Simulation summary

Crystal & System & Method & Remark & Result \\
\hline
SiH3(NMe2) adsorbed on fluorinated monoclinic ZrO2(001), with 7.5 bridging F per nm² & coverage 0.93 per nm², intact & rev-vdW-DF2//r2SCAN+rVV10 & not checked against measurements & E$_{ads}$ (negative for stable adsorption) -1.05 eV \\
the reaction Ir(EtCp)(chd)* → Ir(cyclo[CH2CHCHCHCHCH])(EtCp)* + H* on Ir(111) precovered with 5.6 CO per nm² & 1.61 nm² cell, chd: 1,3-cyclohexadiene & r2SCAN+rVV10//rev-vdW-DF2 & the same calculation in rev-vdW-DF2 missed its lab check on clean surfaces' barriers; any barrier to entering the layer is left out & E$_{TS}$ − E(gas-phase reactant) -0.90 eV \\
gaseous InMe3 & name: trimethylindium (TMIn) & binary-encounter-Bethe (BEB) theory on G0W0 levels//ωB97X-D3(BJ) & not checked against measurements & total electron-impact ionization cross section at 10 eV 0.234 Å²; total electron-impact ionization cross section at 12 eV 0.878 Å²; total electron-impact ionization cross section at 15 eV 2.46 Å²; total electron-impact ionization cross section at 20 eV 5.81 Å²; total electron-impact ionization cross section at 30 eV 10.4 Å²; total electron-impact ionization cross section at 50 eV 14.1 Å² \\
amorphous Ga-Zn mixed oxide with a molar Ga-to-Zn ratio of 2:1 & O atom (bonded to 2 Ga and 1 Zn; 3.64 Å from the defect) at an O vacancy holding two H (charge +2; as one H on metal and a hydroxyl; the missing O was bonded to 2 Ga and 1 Zn; nearest metals Ga at 1.7 Å, Zn at 2.0 Å, Ga at 2.5 Å, Zn at 2.9 Å and Ga at 3.1 Å) & r2SCAN & such values missed their lab check; a learned potential made the glass; includes a lasting rearrangement of the glass & ¹⁷O quadrupole coupling C_Q (eQV_zz/h) 5.61 MHz; η$_Q$ 0.32 \\
β-Si3N4(0001) with 6.0 NH2 and 6.0 NH per nm² & band of the wag of CH2 bonded to C and Ru (the lower in wavenumber of 2 such; one mode per cell) at the reacting site after the step Ru(dmbd)(CO)3 → Ru(dmbd)(CO)2* + CO (dmbd = 2,3-dimethylbutadiene), 1.5 nm² cell & r2SCAN+rVV10 & the product may have lower forms & relative weight of the specified vibration in the band 74 % \\
bare Cu2O(111) & surface O atom (bonded to H and 3 Cu; donating an H bond to O, donating an H bond to S; 0.1 Å below the adsorbate-free surface's top heavy atom) beside reacted MeSO3H (split into CH3O3S (on Cu) and H (on O)), coverage 0.81 per nm² & r2SCAN ΔSCF on r2SCAN+rVV10 geometries & its lab check passed, but had no case like this; another termination may be more stable; the surface is metastable, as it has a lower form; includes a rearrangement of the slab; other products may be lower & O 1s BE (vs. E$_{vac}$ of the adsorbate-free surface, one-point calibration to experiment) 537.48 eV; O 1s binding energy shift relative to the substrate peak 1.75 eV; initial-state component of the O 1s binding energy shift with respect to the substrate line 0.78 eV; final-state contribution to the O 1s core-level shift relative to the substrate peak 0.97 eV \\
amorphous In-Ga-Zn oxide (In:Ga:Zn = 1:4:1) & O atom (bonded to 2 In and 1 Ga; 2.93 Å from the defect) at an O vacancy (charge 0; the missing O was bonded to 2 Ga and 1 Zn; nearest metals Ga at 1.6 Å, Zn at 1.7 Å, Ga at 2.2 Å, Ga at 2.6 Å and In at 3.3 Å) & r2SCAN & such values missed their lab check; a learned potential made the glass & ¹⁷O quadrupole coupling C_Q (eQV_zz/h) 6.07 MHz; η$_Q$ 0.12 \\
bare α-Al2O3(0001) & reaction WCl5 → WCl4* + Cl* (dissociative adsorption), in-plane supercell area of 1.37 nm² & r2SCAN+rVV10 & - & outward dipole moment change of the cell, from the pre-step surface to the adsorbed products -0.61 e Å \\